| crystal | space group | theory | result |
|---|---|---|---|
| PdPb<sub>2</sub>LiO<sub>6</sub> | P2<sub>1</sub>/c | r²SCAN | O 2p PDOS per atom integrated over occupied states 4.9; oxygen 2p band centre (filled states only, Fermi level at zero) -4.03 eV |
| LaCo3 | Pmmn | r²SCAN | La 5d PDOS per atom integrated over occupied states 2.3; lanthanum 5d band centre (filled states only, Fermi level at zero) -2.21 eV; La 4f PDOS per atom integrated over occupied states 0.2; lanthanum 4f band centre (filled states only, Fermi level at zero) -1.80 eV; Co 3d PDOS per atom integrated over occupied states 7.7; cobalt 3d band centre (filled states only, Fermi level at zero) -2.61 eV |
| LaCdSbO | P4/nmm | r²SCAN | La 5d PDOS per atom integrated over occupied states 1.3; occupied La 5d band centre relative to the VBM -4.25 eV; La 4f PDOS per atom integrated over occupied states 0.2; occupied La 4f band centre relative to the VBM -3.36 eV; Cd 4d PDOS per atom integrated over occupied states 10; occupied Cd 4d band centre relative to the VBM -9.48 eV |
| Zn<sub>2</sub>HgK<sub>2</sub>H<sub>6</sub> | P-1 | r²SCAN | H 1s PDOS per atom integrated over occupied states 1.6; occupied H 1s band centre relative to the VBM -1.92 eV |
| GaPt<sub>3</sub>O<sub>8</sub> | R-3m | r²SCAN+rVV10 | O 2p PDOS per atom integrated over occupied states 4.8; oxygen 2p band centre (filled states only, Fermi level at zero) -3.69 eV |
| Mg<sub>4</sub>B<sub>6</sub>O<sub>13</sub> | I-43m | r²SCAN | B 2p PDOS per atom integrated over occupied states 1.1; occupied B 2p band centre relative to the VBM -5.38 eV; O 2p PDOS per atom integrated over occupied states 5.1; occupied O 2p band centre relative to the VBM -2.74 eV |
| Au<sub>5</sub>Ag | P-62m | r²SCAN | Ag 4d PDOS per atom integrated over occupied states 9.9; silver 4d band centre (filled states only, Fermi level at zero) -4.56 eV; Au 5d PDOS per atom integrated over occupied states 9.8; gold 5d band centre (filled states only, Fermi level at zero) -4.24 eV |
| Au<sub>2</sub>Pd<sub>3</sub>Sc | Cmmm | r²SCAN | Sc 3d PDOS per atom integrated over occupied states 1.7; scandium 3d band centre (filled states only, Fermi level at zero) -3.05 eV; Pd 4d PDOS per atom integrated over occupied states 9.4; palladium 4d band centre (filled states only, Fermi level at zero) -2.73 eV; Au 5d PDOS per atom integrated over occupied states 9.7; gold 5d band centre (filled states only, Fermi level at zero) -4.55 eV |
| Ga<sub>3</sub>CuSc<sub>4</sub> | Pmm2 | r²SCAN | Ga 4p PDOS per atom integrated over occupied states 2.6; gallium 4p band centre (filled states only, Fermi level at zero) -2.39 eV |
| SnGa<sub>2</sub>V<sub>9</sub> | Pmmm | r²SCAN | V 3d PDOS per atom integrated over occupied states 4.0; vanadium 3d band centre (filled states only, Fermi level at zero) -1.52 eV; Ga 4s PDOS per atom integrated over occupied states 1.2; gallium 4s band centre (filled states only, Fermi level at zero) -7.22 eV; Ga 4p PDOS per atom integrated over occupied states 2.8; gallium 4p band centre (filled states only, Fermi level at zero) -2.81 eV |
| NpLaF<sub>6</sub> | Amm2 | r²SCAN+U | La 5d PDOS per atom integrated over occupied states 0.9; occupied La 5d band centre relative to the VBM -6.69 eV; La 4f PDOS per atom integrated over occupied states 0.2; occupied La 4f band centre relative to the VBM -5.86 eV; Np 6d PDOS per atom integrated over occupied states 0.9; occupied Np 6d band centre relative to the VBM -6.69 eV |
| AgPtPd<sub>2</sub>Ca<sub>4</sub> | R-3m | r²SCAN | Pd 4d PDOS per atom integrated over occupied states 9.7; palladium 4d band centre (filled states only, Fermi level at zero) -2.68 eV; Pt 5d PDOS per atom integrated over occupied states 9.5; platinum 5d band centre (filled states only, Fermi level at zero) -2.89 eV; Ag 4d PDOS per atom integrated over occupied states 9.9; silver 4d band centre (filled states only, Fermi level at zero) -5.13 eV |